Q: What does GGA-PBEsol give for tetragonal AgIn3P2Te2 (P-4m2)?
A: The calculated ε(lowest unoccupied) − ε(highest occupied) is 0.000 eV.

Q: What does r²SCAN give for W substituting for In in InTe (Fm-3m) (1 in 16)?
A: The length of lattice vector a is 6.228 Å, the mean dopant-site bond length (CN = 6) is 2.756 Å and the change in cell volume per atom is -0.018 %.

Q: What does HSE give for monoclinic Rb-Li-Ac-Bi compound RbLi2AcBi2 (C2/m)?
A: The calculated bandgap is 1.1 eV.

Q: What does MACE-MPA-0 (machine-learned potential) give for Fe3Co3Pt2 (Fmmm)?
A: The shear modulus (VRH average) is 79.53 GPa, the VRH-averaged elastic modulus E is 209.8 GPa, the Poisson's ratio from the Hill-averaged bulk and shear moduli is 0.319, the aggregate compressional wave velocity VP is 5.005 km/s, the transverse wave speed cT in a polycrystalline solid is 2.578 km/s and the Debye characteristic temperature from elastic data is 368.0 K.

Q: What does vdW-DF3-opt1 give for the tetragonal Ti-Ag-Al compound Ti4AgAl5(110) surface (P4/mmm) (4.0-Å-thick slab)?
A: The near-Fermi-level density of states (DOS, window half-width ≈ 0.2 eV) is 1.467 states/eV per atom.

Q: What does HSE give for the Bi_Sr defect in cubic perovskite strontium metasilicate (1 in every 8 substituted)?
A: The calculated largest eigenvalue gap in the neighborhood of the Fermi level is 4.329 eV and the calculated ε(lowest unoccupied) − ε(highest occupied) is 0.000 eV.

Q: What does GGA-PBEsol give for monoclinic ordered Hg0.2Zn0.8Se0.6Te0.4 (C2)?
A: The calculated bandgap is 0.4 eV.

Q: What does GGA-PBEsol give for a slab model of the (10-10) surface of Sr-Pd-Sn-Bi compound Sr3PdSn3Bi2 (≈14-Å-thick layer with the outermost Sr substituted by Ba, indices in the ordered crystal's lattice basis)?
A: The work function is 2.6 eV.

Q: What does r²SCAN give for Au substituting for Ni (next to 4 C) in CsNiC2N2Cl (I4/mmm) (1 in 4)?
A: The length of lattice vector a is 7.161 Å, the c-axis lattice parameter is 11.35 Å, the mean dopant-site bond length (CN = 4) is 2.059 Å and the change in cell volume per atom is 4.749 %.

Q: What does HSE06@PBE give for the zinc blende aluminium arsenide(110) surface (F-43m) (16.1-Å-thick slab)?
A: The electron affinity is 4.0 eV.
Experimentally, AlAs (F-43m) has an electron affinity of 3.5 eV (approximate value).

Task: estimate the HSE result for cubic Nb-V-W compound NbVW2 (F-43m).
Answer: near-Fermi-level density of states (DOS, window half-width ≈ 0.4 eV) 0.713 states/eV per atom

Task: estimate the DD-r2SCANH result for monoclinic NbTeBr3 (P2/c).
Answer: calculated largest eigenvalue gap in the neighborhood of the Fermi level 1.926 eV and calculated ε(lowest unoccupied) − ε(highest occupied) 1.926 eV

Task: estimate the r²SCAN result for the tetragonal Ta-Co-Al compound TaCo4Al5(101) surface (P4/mmm) (5.6-Å-thick slab).
Answer: calculated bandgap 0.0 eV

Q: What does HSE give for the (100) surface of InGaWO6 (P-421m) (4.7 Å film)?
A: The γ_surf is 0.9 J/m².

Task: estimate the r²SCAN result for monoclinic Sc-Pt-Al compound Sc3Pt2Al (C2/m).
Answer: length of lattice vector a 15.13 Å, unit-cell edge length b 3.584 Å and c-axis lattice parameter 4.369 Å

Q: What does GGA-PBEsol give for a slab model of the (11-20) surface of CsReCl6 (cesium rhenium chloride) (≈14-Å-thick layer with the outermost Cl substituted by Br, indices in the ordered crystal's lattice basis)?
A: The highest spin moment of any atom is 1.274 μB.